DFT results

DD-PBE0 run on interstitial O in non-crystalline In-Zn oxide of metal ratio In:Zn = 1:2, at a site where it rests at charge 0 as a peroxide ion, with O bonded to Zn at 1.99 Å, In at 2.13 Å, Zn at 2.45 Å, and O bonded to Zn at 2.08 Å, In at 2.30 Å, In at 2.31 Å, Fermi level at the conduction band minimum, against ½O2 (remark: a learned potential made the glass; not checked against measurements, and a related check on crystals missed; one site in one model; includes a lasting rearrangement of the glass) finished: E_f (q = -2) = -1.35 eV
HSE06 on r²SCAN geometries run on amorphous InGaZnO4 cooled from the melt at 270 K/ps, Ga atom (bonded to 4 O at 1.81 to 1.86 Å), defect-free, quenched sample 7 (remark: such values missed their lab check; a learned potential made the glass) finished: ⁷¹Ga C_Q = 12.4 MHz